Within DD-PBE0 on HSE06 geometries, a complex of Ge incorporated on the Zr sublattice and a native O interstitial (Ge$_{\mathrm{Zr}}$–O$_{\mathrm{i}}$) in monoclinic zirconia (charge +1, spin 1/2, about C1 symmetry, nucleus: Zr with 8 O at 2.05 to 2.84 Å, 2.84 Å from the atom with the most spin) is found to have a quadrupole coupling eQVzz/h of ⁹¹Zr of -61.2 MHz and a net spin on the atom (in its Voronoi cell) of -0.004 electrons.
A complex of Y incorporated on the Hf sublattice and an O vacancy (Y$_{\mathrm{Hf}}$–V$_{\mathrm{O}}$) in HZO in Pc (polar orthorhombic phase, Hf and Zr in alternate (001) planes, charge 0, spin 1/2, on the O site with 2 Hf and 1 Zr at a mean 2.11 Å, about C1 symmetry, nucleus: Zr with 6 O at 2.03 to 2.22 Å, with the most spin) was studied in DD-PBE0 on HSE06 geometries, where its quadrupole coupling eQVzz/h of ⁹¹Zr equals -55.5 MHz and its net spin on the atom (in its Voronoi cell) equals 0.271 electrons.